harmonic transition-state theory on r²SCAN+rVV10//rev-vdW-DF2 gives the reaction Zr(CH3CH(CH2)CH3)Cp2Cl* → Zr(CH3C(CH2)CH3)Cp2Cl* + H* on Al-terminated D023-ZrAl3(110) (remark: the same calculation in rev-vdW-DF2 missed its lab check on barriers) a base-10 logarithm of the forward reaction rate constant in s⁻¹ at 200 °C of 2.2, a base-10 logarithm of the forward reaction rate constant in s⁻¹ at 300 °C of 4.1, a base-10 logarithm of the forward reaction rate constant in s⁻¹ at 400 °C of 5.5 and a log10 of the reverse rate coefficient in s⁻¹ per surface site at 300 °C, for unit coverages of the reacting species of 4.8.

harmonic transition-state theory on rev-vdW-DF2 gives CH2C(a) → CHC(a) + H(a) on the Al-terminated (100) face of NiAl (remark: this method missed its lab check on barriers) a base-10 logarithm of the forward reaction rate constant in s⁻¹ at 200 °C of 4.8, a base-10 logarithm of the forward reaction rate constant in s⁻¹ at 300 °C of 6.2, a base-10 logarithm of the forward reaction rate constant in s⁻¹ at 400 °C of 7.3 and a log10 of the reverse rate coefficient in s⁻¹ per surface site at 300 °C, for unit coverages of the reacting species of 4.6.

harmonic transition-state theory on r²SCAN+rVV10//rev-vdW-DF2 predicts that the dissociation step *CHC → *CH + *C on the (100) facet of Ir (remark: the same calculation in rev-vdW-DF2 missed its lab check on barriers) has a base-10 logarithm of the forward reaction rate constant in s⁻¹ at 200 °C of -0.9, a base-10 logarithm of the forward reaction rate constant in s⁻¹ at 300 °C of 1.6, a base-10 logarithm of the forward reaction rate constant in s⁻¹ at 400 °C of 3.3 and a log10 of the reverse rate coefficient in s⁻¹ per surface site at 300 °C, for unit coverages of the reacting species of -5.1.

harmonic transition-state theory on rev-vdW-DF2 predicts that the SiH2I2* → SiH2I* + I* step on Si-terminated NbSi2(10-12) at a CH3O precoverage of 7.8 nm⁻² (simulation cell of 1.53 nm² in the surface plane) (remark: this method missed its lab check on clean surfaces' barriers; the surface itself rearranges; it may split as it lands; the saddle has no imaginary mode on a rigid slab; the layer rearranges into a higher form than its reference, and a lower one may exist) has a base-10 logarithm of the forward reaction rate constant in s⁻¹ at 200 °C of -19.2, a base-10 logarithm of the forward reaction rate constant in s⁻¹ at 300 °C of -13.9 and a base-10 logarithm of the forward reaction rate constant in s⁻¹ at 400 °C of -10.2.